Calculated properties

Crystal	Space group	Case	Theory	Net moment [μB/atom]	experiment
Sr4VRe2O12	R-3, No. 148	-	r2SCAN	0.16	-
BeFeNi2	P4/mmm, No. 123	+2.25% biaxial strain in the (001) plane	LAK	0.97	-
PtNi2TeO6	R3	-	PBE	0.40	-
chromous iodide	P21, No. 4	-3% uniaxial strain along [100]	TPSS	0.00	-
SrCo2P2	I4/mmm, No. 139	-	PBE	0.12	-
MnTe	R-3m	-	PBE0	0.00	-
FeCo2WO6	P1, No. 1	-	PBE+U	1.00	-
bcc Fe	Im-3m	-	revPBE	2.25	saturation moment per atom 2.22 μB (from saturation magnetisation)
SmSbTe	P4/nmm	+1.5% shear strain between [110] and [001]	WC	1.78	-
Ru7Co	Pmmm	-	PBE	0.14	-
anatase vanadium(IV) oxide	I41/amd, No. 141	on the lattice of NbO2	PBE	0.33	-
Zr9Fe6CoIn14	Fm-3m	-	PBE	0.00	-
Ag2GaVTe4	I-4, No. 82	+3% uniaxial strain along [001]	LDA	0.25	-
Ti3WCo8	R3m	-	PBEsol	0.00	-
NbVW2S4Se4	P-6m2, No. 187	-	LDA	0.00	-
Mn2CoNi	Pmmm, No. 47	+2.4% biaxial strain in the (010) plane	PBE	0.17	-